Computed values

SrCo3AlGa (P63/mmc) by DFT (PBEsol) => net spin moment 0.36 μB per atom